DFT results

Formula & System & Functional & Remark & Result \\
\hline
Cu_3 cluster on uncovered β-Mo$_{2}$N(001) & lowest in energy among the heaped or upright isomers & PBEsol & - & shortest intracluster Cu–Cu distance 2.28 Å; distance to the nearest surface N atom 1.94 Å; Q$_{Bader}$ of the cluster 0.14 e; Hirshfeld-partitioned net spin moment on the supported cluster 0.0 Bohr magnetons; energy to detach the cluster from the support with its shape held frozen (positive if bound) 4.32 eV \\
Cu2 cluster on freestanding monolayer MoS$_{2}$ with one in 16 top S atoms missing & energetically best arrangement flat on the substrate & r2SCAN+rVV10 & - & shortest intracluster Cu–Cu distance 2.30 Å; distance to the nearest surface S atom 2.20 Å; Q$_{Bader}$ of the cluster 0.44 e; Hirshfeld-partitioned net spin moment on the supported cluster 0.2 Bohr magnetons; energy to detach the cluster from the support with its shape held frozen (positive if bound) 3.66 eV \\
a 4-atom Cu cluster on TiN(111), with a full layer of O in the places of the next N, and H on one O in three & lowest flat-lying form & r2SCAN+rVV10 & an idealized termination; the flat form isn't level & shortest intracluster Cu–Cu distance 2.36 Å; distance to the nearest surface H atom 1.90 Å; Q$_{Bader}$ of the cluster 0.57 e; Hirshfeld-partitioned net spin moment on the supported cluster 0.0 Bohr magnetons; energy to detach the cluster from the support with its shape held frozen (positive if bound) 2.72 eV \\
5-atom Cu cluster on β-Si3N4(0001) with 6.0 Si-H and 6.0 NH per nm² & energetically best arrangement flat on the substrate & r2SCAN+rVV10 & the flat form may be barely stable, or a saddle; the flat form isn't level & shortest intracluster Cu–Cu distance 2.30 Å; distance to the nearest surface H atom 1.69 Å; Q$_{Bader}$ of the cluster -0.05 e; Hirshfeld-partitioned net spin moment on the supported cluster 0.8 Bohr magnetons; energy to detach the cluster from the support with its shape held frozen (positive if bound) 1.45 eV \\
Cu_6 on H-terminated Si(100)-(2×1), one H per dimer atom & lowest in energy among the heaped or upright isomers & r2SCAN+rVV10 & - & shortest intracluster Cu–Cu distance 2.28 Å; distance to the nearest surface H atom 1.57 Å; Q$_{Bader}$ of the cluster -0.23 e; Hirshfeld-partitioned net spin moment on the supported cluster 0.0 Bohr magnetons; energy to detach the cluster from the support with its shape held frozen (positive if bound) 4.97 eV \\
5-atom Cu cluster on bare bixbyite In2O3(111) & lowest in energy among the heaped or upright isomers & r2SCAN+rVV10 & - & shortest intracluster Cu–Cu distance 2.32 Å; distance to the nearest surface O atom 1.87 Å; Q$_{Bader}$ of the cluster 0.99 e; Hirshfeld-partitioned net spin moment on the supported cluster 0.0 Bohr magnetons; energy to detach the cluster from the support with its shape held frozen (positive if bound) 6.25 eV \\
Cu_5 on ML 1T-PtSe$_{2}$ & lowest in energy among the heaped or upright isomers & r2SCAN+rVV10 & - & shortest intracluster Cu–Cu distance 2.32 Å; distance to the nearest surface Se atom 2.28 Å; Q$_{Bader}$ of the cluster 0.56 e; Hirshfeld-partitioned net spin moment on the supported cluster 0.0 Bohr magnetons; energy to detach the cluster from the support with its shape held frozen (positive if bound) 4.36 eV \\
Cu_5 cluster on Mo(110) with a 1/2 ML (2×1) O overlayer in threefold hollows & energetically best arrangement flat on the substrate & r2SCAN+rVV10 & - & shortest intracluster Cu–Cu distance 2.30 Å; distance to the nearest surface O atom 1.96 Å; Q$_{Bader}$ of the cluster 0.69 e; Hirshfeld-partitioned net spin moment on the supported cluster 0.0 Bohr magnetons; energy to detach the cluster from the support with its shape held frozen (positive if bound) 7.75 eV \\
a 5-atom Cu cluster on bare TiC(100) & lowest flat-lying form & r2SCAN+rVV10 & - & shortest intracluster Cu–Cu distance 2.35 Å; distance to the nearest surface C atom 1.90 Å; Q$_{Bader}$ of the cluster 0.24 e; Hirshfeld-partitioned net spin moment on the supported cluster 0.3 Bohr magnetons; energy to detach the cluster from the support with its shape held frozen (positive if bound) 8.65 eV \\
Cu_2 cluster on the bare buckled-dimer Ge(100) surface in its p(2×2) cell & energetically best arrangement flat on the substrate & r2SCAN+rVV10 & an atom lies within the surface & shortest intracluster Cu–Cu distance 2.69 Å; distance to the nearest surface Ge atom 2.40 Å; Q$_{Bader}$ of the cluster 0.10 e; Hirshfeld-partitioned net spin moment on the supported cluster 0.0 Bohr magnetons; energy to detach the cluster from the support with its shape held frozen (positive if bound) 5.24 eV \\
Cu_3/θ-TaN(0001)-Ta (clean surface, Ta-terminated) & energetically best arrangement flat on the substrate & PBEsol & - & shortest intracluster Cu–Cu distance 2.62 Å; distance to the nearest surface Ta atom 2.49 Å; Q$_{Bader}$ of the cluster -1.13 e; Hirshfeld-partitioned net spin moment on the supported cluster 0.0 Bohr magnetons; energy to detach the cluster from the support with its shape held frozen (positive if bound) 9.24 eV \\
supported Cu_6 cluster on bare m-ZrO$_{2}$($\bar{1}$11) & energetically best arrangement flat on the substrate & r2SCAN+rVV10 & - & shortest intracluster Cu–Cu distance 2.24 Å; distance to the nearest surface O atom 1.92 Å; Q$_{Bader}$ of the cluster 0.32 e; Hirshfeld-partitioned net spin moment on the supported cluster 0.0 Bohr magnetons; energy to detach the cluster from the support with its shape held frozen (positive if bound) 5.53 eV \\